## α-cristobalite SiO2(101) with 4.9 Si-H per nm², butanethiol adsorbed, 1.63 nm² cell
ωB97M-V//r²SCAN+rVV10 results
remark: not checked against measurements
E_ads of the molecule (negative = bound): -0.47 eV